formula  case  functional  remark  result
a-InGaZnO₄ (cooling rate 3 K/ps)  nearest metal to an H on metal at an O vacancy holding two H (charge +2)  HSE06 ΔSCF on r2SCAN geometries  not checked against measurements; a learned potential made the glass; some sites include a lasting rearrangement of the glass  1σ scatter in ΔE_B(Ga 2p) over 5 sites where the atom is Ga 0.22 eV
amorphous InGaZnO_x (In/Ga/Zn molar ratio 1/3/2)  nearest metal to an H on metal at interstitial H (charge -1)  HSE06 ΔSCF on r2SCAN geometries  not checked against measurements; a learned potential made the glass; some sites include a lasting rearrangement of the glass; most sites probably have a lower form  1σ scatter in ΔE_B(Ga 2p) over 6 sites where the atom is Ga 0.30 eV; 1σ scatter in ΔE_B(In 3d) over 4 sites where the atom is In 0.40 eV
amorphous In-Ga oxide (In:Ga = 3:1)  metal atom (of those within 4 Å) whose 1s level changes most at an O vacancy (charge +2)  HSE06 ΔSCF on r2SCAN geometries  not checked against measurements; a learned potential made the glass; some sites include a lasting rearrangement of the glass  1σ scatter in ΔE_B(Ga 2p) over 4 sites where the atom is Ga 0.49 eV; 1σ scatter in ΔE_B(In 3d) over 12 sites where the atom is In 0.27 eV
am-Ga₂O₃  metal atom (of those within 4 Å) whose 1s level changes most at interstitial H (charge +1)  r2SCAN ΔSCF  not checked against measurements; a learned potential made the glass; some sites include a lasting rearrangement of the glass  1σ scatter in ΔE_B(Ga 2p) over 16 sites where the atom is Ga 0.32 eV
amorphous InGaZnO_x (In/Ga/Zn molar ratio 1/3/6)  metal with a share of the trapped electrons at an O vacancy holding one H (charge -1; with two electrons trapped on metals)  HSE06 ΔSCF on r2SCAN geometries  not checked against measurements; a learned potential made the glass; some sites may ionize in a larger cell; some sites aren't minima in HSE06; some sites include a lasting rearrangement of the glass; most sites are probably less stable than at charge +1  1σ scatter in ΔE_B(Ga 2p) over 7 sites where the atom is Ga 0.22 eV
amorphous In-Ga oxide (In:Ga = 1:1)  nearest metal to an H on metal at an O vacancy holding one H (charge +1)  r2SCAN ΔSCF  not checked against measurements; a learned potential made the glass; some sites include a lasting rearrangement of the glass  1σ scatter in ΔE_B(Ga 2p) over 8 sites where the atom is Ga 0.18 eV; 1σ scatter in ΔE_B(In 3d) over 4 sites where the atom is In 0.19 eV
amorphous InGaZnO_x (In/Ga/Zn molar ratio 2/2/1)  metal with a share of the trapped electrons at interstitial H (charge -1; with two electrons trapped on metals)  r2SCAN ΔSCF  not checked against measurements; a learned potential made the glass; some sites may ionize in a larger cell; some sites aren't minima in HSE06; some sites include a lasting rearrangement of the glass; most sites are probably less stable than at charge +1  1σ scatter in ΔE_B(Ga 2p) over 10 sites where the atom is Ga 0.11 eV; 1σ scatter in ΔE_B(In 3d) over 39 sites where the atom is In 0.23 eV; 1σ scatter in ΔE_B(Zn 2p) over 6 sites where the atom is Zn 0.07 eV
amorphous InGaZnO_x (In/Ga/Zn molar ratio 5/1/6)  nearest metal to an H on metal at an O vacancy holding one H (charge +1)  r2SCAN ΔSCF  not checked against measurements; a learned potential made the glass  1σ scatter in ΔE_B(Ga 2p) over 4 sites where the atom is Ga 0.18 eV; 1σ scatter in ΔE_B(In 3d) over 4 sites where the atom is In 0.10 eV
Ga-Zn-O in the amorphous phase (Ga:Zn at. ratio 5:1)  nearest metal to an H on metal at an O vacancy holding one H (charge +1)  HSE06 ΔSCF on r2SCAN geometries  not checked against measurements; a learned potential made the glass; some sites include a lasting rearrangement of the glass  1σ scatter in ΔE_B(Ga 2p) over 6 sites where the atom is Ga 0.21 eV
amorphous InGaZnO_x (In/Ga/Zn molar ratio 1/2/1)  metal with a share of the trapped electrons at an O vacancy holding one H (charge -1; with two electrons trapped on metals)  LAK ΔSCF on r2SCAN geometries  not checked against measurements; a learned potential made the glass; some sites may ionize in a larger cell; some sites aren't minima in HSE06; some sites include a lasting rearrangement of the glass; most sites are probably less stable than at charge +1  1σ scatter in ΔE_B(Ga 2p) over 8 sites where the atom is Ga 0.27 eV; 1σ scatter in ΔE_B(In 3d) over 11 sites where the atom is In 0.18 eV